DFT results

C24H26N2O14Zn2 (P-1) by r²SCAN+rVV10 => second-order elastic constant C11 27.3 GPa, second-order elastic constant C12 14.1 GPa, second-order elastic constant C13 26.8 GPa, second-order elastic constant C22 51.9 GPa, second-order elastic constant C23 26.8 GPa, second-order elastic constant C33 56.1 GPa
LiNiF4 (C2/m) by r²SCAN+U => DOS effective mass md* of the conduction band 3.2 mₑ, effective conduction band density of states (300 K) 1.5e+20 per cm³, E(next same-spin CB) − E(lowest CB) 1.58 eV, effective hole mass 4.7 mₑ, hole DOS effective mass 8.2 mₑ, valence band effective density of states Nv at 300 K 5.9e+20 per cm³
K2CdBr4 (P21) by r²SCAN+rVV10 => electron band mass 0.46 mₑ
ScMg2HfPd4 (R-3m) by DFT (r2SCAN) => average interband ε₂ between 800 and 2500 nm 20